formula, space group, system, functional, remark, calculated band gap [eV], observed
tetragonal potassium niobate, -, -, DFT-HSE06, -, 2.91, -
iridium indium oxide (IrIn2O6), P4_2/mnm, "(001) surface, 4.9 Å thin film", DFT-HSE06, doubtful, 0.81, -
uranium lanthanum oxide (ULa2O6), P-3m1, "(11-20) surface, 3.9 Å thin film", HISS+SOC, -, 4.27, -
AlGa3P2Sb2, Pm, -, DFT-HSE06, -, 0.64, -
LaSc5Rh4 intermetallic, P4/mmm, -, DFT-HSE06, -, 0.00, -
InAl3P3As, Cm, "(010) surface, 7.9 Å film", N12-SX, -, 2.05, -
chalcopyrite GaAlAs2, I-42d, "(110) surface, 18.0 Å film", DFT-PBEsol, -, 0.82, -
Ba2MgAu6Al intermetallic, -, "slab model of the (11-20) surface, about 10 Å thick, orientation given in the ordered crystal's axes, with copper in place of the outermost gold", DFT-HSE06, -, 0.00, -
titanium niobium carbide (TiNb2C), P6_3/mmc, "(10-10) surface, 13.3 Å thin film", DFT-HSE06, -, 0.00, -
AlB2P2As, C2, "(100) surface, 10.3 Å thin film", DFT-HSE06, -, 1.22, -
RbLi2SbBr6, R-3, "(10-10) surface, 7.9 Å film", DFT-HSE06, -, 2.56, -
Au5Cu, P-62m, "(10-10) surface, 17.0 Å film", HSEsol, -, 0.00, -
SrAc2S2H4, I4/mmm, "(100) surface, 6.2 Å film", HSEsol, -, 1.45, -
CoCu3In6 intermetallic, P3m1, -, r2SCAN+rVV10, -, 0.00, -
LaSn intermetallic, P2_1/m, -, r2SCAN+SOC, -, 0.00, -
GaInS2Se, Cmc2_1, "2D sheet, 3L", r2SCAN+D3(BJ), -, 2.11, -
hafnium niobium molybdenum carbide (HfNb2MoC4), C2/m, "(010) surface, 6.3 Å thin film", DFT-r2SCAN, -, 0.00, -
iridium palladium silicide (IrPdSi2), Pmc2_1, -, DFT-HSE06, -, 0.00, -
Mg2CdZnTe4, R3m, "(11-20) surface, 11.2 Å film", HISS, -, 3.03, -
MgCu2SiS2Se2, Fmm2, "(110) surface, 5.5 Å film", DFT-HSE06, -, 2.80, -
cadmium mercury sulfide (CdHg4S5), Cm, -, DFT-r2SCAN, doubtful: the gap is so narrow that the bands may be crossed or inverted, 0.11, -
La3PAs2, Immm, "(100) surface, 8.6 Å film", WC, -, 0.16, -
Sc3CuAl2 intermetallic, P4/mmm, "(101) surface, 6.1 Å thin film", DFT-HSE06, -, 0.00, -
Co2Ge3O8, C2/m, "(100) surface, 14.3 Å thin film", PBEsol+DMFT, -, 3.67, -
WPt12 intermetallic, Im-3, "(001) surface, 3.7 Å thin film", DFT-r2SCAN, -, 0.00, -
MnCo4Ga5 intermetallic, P4/mmm, -, DFT-HSE06, -, 0.00, -
CdCl2-type cadmium bromide, R-3m, "2D sheet, 3L", rev-vdW-DF2, -, 2.80, bulk CdBr2 (R-3m): band gap 4.47 eV
lanthanum gallium antimonide (La6GaSb2), -, "slab model of the (10-10) surface, about 15 Å thick, orientation given in the ordered crystal's axes, with lutetium in place of the outermost lanthanum", DFT-HSE06, -, 0.00, -
SrRhCoSi2, I-4m2, "(100) surface, 4.0 Å film", DFT-HSE06, -, 0.00, -
TaHfCN, P3m1, -, DFT-HSE06, -, 0.00, -
Mn2TiS4, C2/m, -, PBEsol+DMFT, -, 0.00, -
SrPtAuAl5 intermetallic, Imm2, -, DFT-HSE06, -, 0.00, -